DFT results

| Formula | Space group | Functional | Reflectance at 450 nm [%] | Reflectance at 550 nm [%] | Reflectance at 633 nm [%] | Reflectance at 650 nm [%] |
|---|---|---|---|---|---|---|
| Y4Ni3Al16 | P4/mmm | r2SCAN | 57 | 57 | 55 | 56 |